Calculated properties

At the r2SCAN+rVV10 level, TaTe3 (Cmcm) shows a lowest E_f (antisite pair) of 3.93 eV.
According to r²SCAN, cadmium germanium diphosphide chalcopyrite has a lowest E_f (antisite pair) of 1.60 eV.
At the r²SCAN level, Co8Zn4Ga3Ge (C2/m) shows a lowest E_f (antisite pair) of -0.13 eV.
At the r²SCAN level, MgPd3 intermetallic (Imm2) (elements: metals) shows a lowest E_f (antisite pair) of 0.01 eV.
According to r²SCAN, Zr2Co2In (P4/mbm) has a lowest E_f (antisite pair) of 1.79 eV.
At the r²SCAN level, Mn2Zn5 (C2/c) shows a lowest E_f (antisite pair) of 0.03 eV.
At the r²SCAN level, iron nickel silicide (Fe3NiSi) (R3m) (elements: metals) shows a lowest E_f (antisite pair) of -0.57 eV.
At the r²SCAN level, C16 Zr2Ni (I4/mcm) shows a lowest E_f (antisite pair) of 1.93 eV.
According to r2SCAN+rVV10, strontium palladium arsenide (SrPd2As2) (I4/mmm) has a lowest E_f (antisite pair) of 1.87 eV.
At the r2SCAN+rVV10 level, silver zinc gallium selenide (AgZnGaSe3) (Cm) shows a lowest E_f (antisite pair) of 0.16 eV.
At the r²SCAN level, CaCu5-type ThFe5 (remark: another defect is cheaper) shows a lowest E_f (antisite pair) of 3.46 eV.
According to r²SCAN, gallium aluminum telluride (GaAl2Te3) (C2/m) has a lowest E_f (antisite pair) of 0.01 eV.
At the r²SCAN level, AgCd2InS4 (Pmn21) (elements: metals) shows a lowest E_f (antisite pair) of 0.27 eV.
At the r²SCAN level, Cu2ZnSnTe2Se2 (C2) shows a lowest E_f (antisite pair) of 0.11 eV.
At the r²SCAN level, ScPd5Sb (P4/mmm) shows a lowest E_f (antisite pair) of 2.00 eV.
At the r²SCAN level, Cu2CdSnSeS3 (Cm) shows a lowest E_f (antisite pair) of 0.24 eV.